## amorphous form of Ga2O3, Ga atom (bonded to 5 O; 3.53 Å from the defect) at interstitial H (charge +1; as a hydroxyl; nearest metals Ga at 2.5 Å, Ga at 2.5 Å, Ga at 2.7 Å, Ga at 2.9 Å and Ga at 3.1 Å)
HSE06 on r²SCAN geometries results
remark: such values missed their lab check; a learned potential made the glass
quadrupole coupling C_Q of ⁷¹Ga: 26.7 MHz

## gas-phase ReCl5 + CH3 → ReCl4 + CH3Cl abstraction transition state, quartet path
ωB97X-D3(BJ) results
Re-Cl distance (breaking bond): 2.20 Å
Re-Cl Mayer bond order (breaking bond): 1.15
C-Cl distance (forming bond): 2.55 Å
C-Cl Mayer bond order (forming bond): 0.18

## quartz (silicon dioxide) (space group P3221, No. 154), complex of Si-site C and Si-site C, in its lowest form at each charge
DFT-r2SCAN results
remark: depends on the cell's size; the pair may not be bound; not checked against measurements
transition level above valence band (+1/0): 1.84 eV
pressure coefficient of the transition level's height above the valence band (+1/0): -230 meV/GPa
pressure coefficient of the transition level's depth below the conduction band (+1/0): 323 meV/GPa

## InGaZnO4 (amorphous, quench rate = 3 K/ps), O atom (bonded to 1 In, 1 Ga and 1 Zn; 2.59 Å from the defect) at an O vacancy (charge +2; the missing O was bonded to 2 In, 1 Ga and 1 Zn; nearest metals Zn at 2.3 Å, Ga at 2.3 Å, In at 2.4 Å, In at 2.4 Å and Zn at 3.7 Å)
DFT-r2SCAN results
remark: not checked against measurements; a learned potential made the glass; without the cell's charged background, about 0.2 eV higher per unit of positive charge; with the core hole its sign may differ
initial-state O 1s binding-energy shift (relative to its element's mean in the defect-free film): 0.30 eV
initial-state O 1s binding-energy shift (relative to the same atom without the defect): 0.39 eV

## interstitial O in the near-interface region of the Al2SiO5/GaN(0001) system, 0.4 Å into the amorphous Al2SiO5 from interface 2, the N face, (000-1), of GaN against Al2SiO5, bonded to 1 H + 1 N at charge 0, bonded to 2 Al at charge -2, Fermi level at the VBM of GaN, against O2 molecules
DFT-r2SCAN results
remark: one site in one model; the defect moves or rebonds away from this site; not checked against measurements
formation energy (charge 0): 0.17 eV

## InN(0001) with adsorbed H, reaction AlCl3(g) + H* → AlCl2* + HCl(g) (exchange with a surface group; the molecule's Cl atom bonds to the surface group's H atom, and the rest of the molecule stays on the surface) at a surface In atom, H on three top atoms in four, 1.30 nm² cell
RPBE//r²SCAN+rVV10 results
remark: not checked against measurements
adsorption energy before reaction (negative if bound): -0.73 eV
reaction energy (from the separated reactants to the separated products): 0.25 eV
reaction energy (from the separated reactants to the adsorbed products, before desorption): 0.32 eV
desorption energy of the gaseous product: -0.07 eV

## amorphous oxide with a metal composition of In:Ga:Zn = 10:1:1, In atom (bonded to 6 O; 3.78 Å from the defect) at interstitial H (charge -1; as a hydroxyl; nearest metals In at 2.7 Å, In at 2.8 Å, In at 2.8 Å, In at 3.0 Å and In at 3.0 Å)
DFT-r2SCAN results
remark: not checked against measurements; a learned potential made the glass; metals trap two of the electrons, and in HSE06 such forms are almost never as stable as charge +1; includes a lasting rearrangement of the glass; without the cell's charged background, about 0.2 eV higher per unit of positive charge; with the core hole its sign may differ
initial-state In 1s binding-energy shift (relative to its element's mean in the defect-free film): -0.49 eV
initial-state In 1s binding-energy shift (relative to the same atom without the defect): 0.09 eV

## bare GaN(10-10), band of the symmetric Mo-N stretch of N bonded to three Ga and Mo (mixed with the Ga-N stretch of N bonded to three Ga and Mo; one mode per cell) at the reacting site after the step MoO2Cl2 → MoO2Cl* + Cl*, 1.0 nm² cell
rev-vdW-DF2 results
remark: the product may have lower forms
harmonic wavenumber: 671 cm-1

## reconstructed F-terminated amorphous Al2O3, one impact of a neutral 50 eV Ar atom, incident along the normal, aimed at a point 0.1 Å from the highest atom, which is F, on a line that passes 0.07 Å from F 1.3 Å above the top and 0.98 Å from Al at the top, slab at 0 K
r²SCAN molecular dynamics results
remark: not checked against measurements; one trajectory, not a mean; a learned potential made the glass
number of the slab's bonds left broken (between the atoms that remain, after relaxing): 4
number of new bonds in the slab (between the atoms that remain, after relaxing): 3

## gaseous Ni(MeCp), name: (methylcyclopentadienyl)nickel
G0W0@ωB97X-D3(BJ)//ωB97X-D3(BJ) results
remark: not checked against measurements
binding energy of occupied level 13 (counted from the highest, with levels of like energy grouped): 10.4 eV
binding energy of occupied level 14 (counted from the highest, with levels of like energy grouped): 12.1 eV
binding energy of occupied level 15 (counted from the highest, with levels of like energy grouped): 12.4 eV
binding energy of occupied level 16 (counted from the highest, with levels of like energy grouped): 12.6 eV
binding energy of occupied level 17 (counted from the highest, with levels of like energy grouped): 13.0 eV
binding energy of occupied level 18 (counted from the highest, with levels of like energy grouped): 13.0 eV

## SiGe (F-43m) with O on 1.56% of the Si sites (3.7×10²⁰ cm⁻³), ordered alloy, periodic array of neutral dopants, at the undoped r2SCAN lattice, site symmetry 3m, no spin-orbit coupling
DFT-r2SCAN results
remark: not checked against measurements; another form is close in energy, and other methods may prefer it
shift of the valence band edge on doping (aligned at the host's cores): -0.055 eV
spectral weight kept by the valence band edge: 89 %
share of the valence band edge on O: 0.8 %
shift of the conduction band edge on doping (aligned at the host's cores): 0.055 eV
spectral weight kept by the conduction band edge: 89 %
share of the conduction band edge on O: 0.7 %

## reaction CH2CHCH2* → CH2CHCH* + H* on Si-terminated MnP-type RhSi(011) (axes b < a < c) precovered with 6.3 Cl per nm², 1.58 nm² cell
optB88-vdW//rev-vdW-DF2 results
remark: not checked against measurements
reaction energy (each species adsorbed separately): -0.01 eV